First-principles data

Q: What does harmonic transition-state theory on optB88-vdW//rev-vdW-DF2 give for Al(CH3)3Cl* → Al(CH3)3* + Cl* on the Al-terminated Al3Ti(110) surface (remark: the same calculation in rev-vdW-DF2 missed its lab check on barriers; only an estimate, as no saddle converged)?
A: The log10 of the forward rate constant in s⁻¹ at 200 °C is 11.4, the log10 of the forward rate constant in s⁻¹ at 300 °C is 11.9, the log10 of the forward rate constant in s⁻¹ at 400 °C is 12.2 and the log10 of the backward rate constant in site⁻¹ s⁻¹ at 300 °C and unit coverages is 11.4.

Task: estimate the harmonic transition-state theory on r2SCAN+rVV10//rev-vdW-DF2 result for CH3CCC(CH3)O(ads) → CH3CCCCH3(ads) + O(ads) on RhAl(110) with mixed Al/Rh termination (remark: the same calculation in rev-vdW-DF2 missed its lab check on barriers).
Answer: log10 of the forward rate constant in s⁻¹ at 200 °C 1.9, log10 of the forward rate constant in s⁻¹ at 300 °C 3.8, log10 of the forward rate constant in s⁻¹ at 400 °C 5.1, log10 of the backward rate constant in site⁻¹ s⁻¹ at 300 °C and unit coverages 4.5 and log10 of the reaction probability per gas-surface collision at 300 °C 0.0